{"formula": "Zr3Zn3N", "sg": "Fd-3m, no. 227", "case": "Zn_i migration, path: the easiest", "xc": "r2SCAN on a learned potential's paths", "migration barrier [eV]": 0.10}
{"formula": "ZnSe", "sg": "F-43m", "case": "Cl migration by the interstitial mechanism, zinc-blende, charge -1", "xc": "hybrid DFT (HSE06)", "migration barrier (in all three dimensions) [eV]": 0.86}